Formula & System & Functional & Remark & Result \\
\hline
an isolated pair of neutral Ge and Lu atoms & lowest electronic state found, head-on collision, by centre-of-mass energy & scalar-relativistic r²SCAN & not checked against measurements & r_min at 1000 eV 0.660 Å; r_min at 3000 eV 0.4834 Å \\
isolated system of one neutral technetium atom and one neutral tin atom & head-on approach along the lowest potential curve found, at the stated c.m. energy & scalar-relativistic Hartree-Fock & not checked against measurements & r_min at 1000 eV 0.705 Å; r_min at 3000 eV 0.505 Å \\
isolated system of one neutral gallium atom and one neutral rhenium atom & head-on approach along the lowest potential curve found, at the stated c.m. energy & scalar-relativistic MP2 & not checked against measurements; lacks spin-orbit coupling, which matters here; less sure, as one determinant describes the pair poorly & r_min at 30 eV 1.396 Å \\
isolated system of one neutral sodium atom and one neutral iridium atom & head-on approach along the lowest potential curve found, at the stated c.m. energy & scalar-relativistic MP2 & not checked against measurements; lacks spin-orbit coupling, which matters here & r_min at 1 eV 1.880 Å; r_min at 3 eV 1.745 Å; r_min at 10 eV 1.494 Å; r_min at 30 eV 1.251 Å; r_min at 100 eV 0.995 Å \\
an isolated pair of neutral Ba and Re atoms & lowest electronic state found, head-on collision, by centre-of-mass energy & scalar-relativistic Hartree-Fock & not checked against measurements & r_min at 300 eV 1.025 Å; r_min at 1000 eV 0.765 Å; r_min at 3000 eV 0.563 Å \\
isolated system of one neutral niobium atom and one neutral cesium atom & head-on approach along the lowest potential curve found, at the stated c.m. energy & scalar-relativistic PBE0 & not checked against measurements & r_min at 1000 eV 0.711 Å; r_min at 3000 eV 0.509 Å \\
isolated system of one neutral molybdenum atom and one neutral tellurium atom & head-on approach along the lowest potential curve found, at the stated c.m. energy & scalar-relativistic CCSD(T) & not checked against measurements & r_min at 1000 eV 0.708 Å; r_min at 3000 eV 0.507 Å \\
isolated system of one neutral sodium atom and one neutral potassium atom & head-on approach along the lowest potential curve found, at the stated c.m. energy & scalar-relativistic Hartree-Fock & not checked against measurements & r_min at 1 eV 2.477 Å; r_min at 3 eV 1.955 Å; r_min at 10 eV 1.538 Å; r_min at 30 eV 1.223 Å; r_min at 100 eV 0.862 Å; r_min at 300 eV 0.610 Å \\